First-principles data

When Au$_{2}$ZnIn$_{2}$ (Pmmn) is calculated with DFT (r2SCAN), the width of hyperbolic range is 0.00 eV and the mean interband ε2 from 800 to 2500 nm is 34.